Computed values

wurtzite boron phosphide (space group P6_3mc), ε_biax = -2% in the (0001) plane
functional: PBEsol on HSE06 bands + spin-orbit coupling
μ_p normal to the strained plane at 300 K: 1608 cm²/Vs
observed: unstrained BP (F-43m): hole mobility 70 cm²/(V s) (300 K)